Task: estimate the HSE06 result for rhombohedral titanium tin carbide (Ti2SnC) in #160 (keeping the Ti2GaC lattice).
Answer: theoretical energy gap 0.0 eV

Task: estimate the MN15-L result for orthorhombic ZrCu2Ni2Ga in #44.
Answer: DOS within ~0.2 eV of E_F 0.720 states/eV per atom

Q: What does LDA give for monoclinic ordered Ge0.25Sn0.5Si0.25 in #8 (remark: doubtful: it includes the strain energy of another functional's geometry)?
A: The ΔE_f is 0.2 eV atom⁻¹.

Q: What does r2SCAN give for rhombohedral Ba3Lu4O9 in #155 ((0001) plane strained biaxially by -2%)?
A: The lattice strain perpendicular to the (0001) planes is 1.055 %.

Q: What does r2SCAN give for tetragonal Ca4BiSe2I in #139?
A: The lowest Γ-point phonon frequency excluding acoustic modes (imaginary reported as negative) is 60.03 cm⁻¹, the average electronic part of the relative permittivity is 6.332 and the long-wavelength refractive index n_∞ averaged over polarisation directions is 2.516.

Q: What does PBEsol give for TaMo3CN in Cm?
A: The DOS within ~0.2 eV of E_F is 0.549 states/eV per atom, the Hill shear modulus is 105.3 GPa, the polycrystalline Young's modulus (Hill) is 282.1 GPa, the orientationally averaged unscreened plasma frequency is 4.903 eV, the direction-averaged ρλ is 9.792 10⁻¹⁶ Ω m² and the Poisson's ratio (Voigt–Reuss–Hill average) is 0.340.

Task: estimate the optB88-vdW result for B2BrI5 in Pm (at 4 GPa) (remark: without LO-TO splitting).
Answer: highest optical phonon frequency at Γ 731 cm⁻¹

Q: What does r2SCAN give for monoclinic Ca2CdC3N6 in #12?
A: The calculated density is 3.069 g/cm3, the mean NN distance is 1.531 Å, the a is 6.299 Å, the length of lattice vector b is 10.89 Å, the c-axis lattice parameter is 5.358 Å and the angle β between the conventional lattice vectors a and c is 113.0 deg.

Q: What does N12 give for orthorhombic Ba2Tl2O5 in #46 (remark: without LO-TO splitting)?
A: The highest optical phonon frequency at Γ is 546 cm⁻¹.

Q: What does PET-MAD-S 1.6 (machine-learned potential) give for monoclinic CuGaTeS in #9?
A: The v_t (polycrystal) is 2.344 km/s and the Debye temperature Θ_D from the average sound velocity is 275.4 K.

Q: What does r2SCAN give for tetragonal bismuth arsenate (BiAsO4) in #88 ((110) plane strained biaxially by -1%) (remark: without LO-TO splitting)?
A: The highest optical phonon frequency at Γ is 814 cm⁻¹.

Q: What does LDA give for tetragonal Ta3Se2 in #139?
A: The theoretical energy gap is 0.0 eV.

Q: What does PBEsol give for trigonal LaCoPoO6 in #149 ((0001) plane strained biaxially by +1.5%)?
A: The lowest Γ-point phonon frequency excluding acoustic modes (imaginary reported as negative) is 106.9 cm⁻¹.

Q: What does LDA give for orthorhombic SnHfSi2O8 in #65?
A: The conduction-band effective mass is 0.43 m_0.

Q: What does r2SCAN give for tetragonal MgHg4Se4Te in #119 ((001) plane strained biaxially by +3.6%) (remark: without LO-TO splitting)?
A: The highest optical phonon frequency at Γ is 267 cm⁻¹.

Task: estimate the SevenNet-l3i5 (machine-learned potential) result for cubic YAg4Al in #216.
Answer: longitudinal wave velocity of the polycrystalline aggregate 3.760 km/s, v_t (polycrystal) 1.687 km/s and Debye temperature Θ_D from the average sound velocity 207.4 K

Q: What does PBEsol give for monoclinic NbV2Zn3 in #12?
A: The DOS within ~0.2 eV of E_F is 0.829 states/eV per atom, the Hill shear modulus is 56.49 GPa, the polycrystalline Young's modulus (Hill) is 151.5 GPa, the Poisson's ratio (Voigt–Reuss–Hill average) is 0.341, the longitudinal wave velocity of the polycrystalline aggregate is 5.487 km/s and the v_t (polycrystal) is 2.694 km/s.

Task: estimate the HSE06+D3(BJ) result for Al2Ga2TeSSe4 in Pm.
Answer: directional harmonic mean hole mass ⟨1/m_h*⟩⁻¹ 0.535 m_0, Hill shear modulus 26.11 GPa, polycrystalline Young's modulus (Hill) 66.06 GPa, ω_max(Γ) of the simulation cell 403.6 cm⁻¹, mixing energy relative to AlGaSSe2 and AlGaTeSe2 in the R3m structure 13.26 meV atom⁻¹ and Poisson's ratio (Voigt–Reuss–Hill average) 0.265

Q: What does optPBE-vdW give for orthorhombic YSc2InN4 in #25 ((010) plane strained biaxially by -2%)?
A: The volume is 12 Å³/atom.

Task: estimate the r2SCAN result for trigonal Cd2Hg4STe5 in #156 ([1-100] axis strained uniaxially by +1.5%).
Answer: a 4.616 Å, c-axis lattice parameter 22.30 Å, calculated density 6.929 g/cm3, mean NN distance 2.768 Å, minimum first-shell coordination distance d_min of S 2.537 Å and maximum distance from S to its first-shell neighbors 2.765 Å

Task: estimate the r2SCAN+D3(BJ)-ATM result for HfSe2Br2 in C2/m.
Answer: volume 27 Å³/atom

Q: What does HSE06 give for V4Mo in R-3m (at 8 GPa)?
A: The volume is 13 Å³/atom.

Q: What does LDA give for monoclinic yttrium indium oxide (YInO3) in #8?
A: The conduction-band effective mass is 0.32 m_0.

Task: estimate the PBEsol result for tetragonal CsCa4P2As in #123.
Answer: conduction-band effective mass 0.44 m_0

Q: What does LDA give for rhombohedral Y6MoO12 in #148 (applied [11-20]–[1-100] shear of +3%)?
A: The theoretical lowest direct bandgap is 2.353 eV.

Task: estimate the PET-MAD-S 1.6 (machine-learned potential) result for rhombohedral Rb2K2BeAs2 in #166.
Answer: volume 36 Å³/atom

Task: estimate the HSE06+D3 result for trigonal ZrTiSnSe6 in #156 ([0001] axis strained uniaxially by +0.5%).
Answer: theoretical energy gap 0.7 eV

Q: What does PBEsol give for tetragonal Au2In in #139?
A: The volume is 19 Å³/atom.

Task: estimate the PBEsol result for pyrite-type ruthenium disulfide (pressurized to 9 GPa).
Answer: Poisson's ratio (Voigt–Reuss–Hill average) 0.252, longitudinal wave velocity of the polycrystalline aggregate 8.086 km/s, v_t (polycrystal) 4.659 km/s and Debye temperature Θ_D from the average sound velocity 640.7 K

Task: estimate the SevenNet-l3i5+D3(BJ) (machine-learned potential) result for trigonal ordered InP0.75As0.25 in #156.
Answer: volume 26 Å³/atom

Task: estimate the LDA result for cubic Hf4Au4InGa3 in #215.
Answer: directional harmonic mean hole mass ⟨1/m_h*⟩⁻¹ 0.533 m_0

Q: What does PBEsol give for MgY2Au in P4/mmm?
A: The volume is 24 Å³/atom.